(101) body-centered tetragonal carbon surface, 8.6 Å film, hydrogen-capped; HSE06; ionization energy 3.70 eV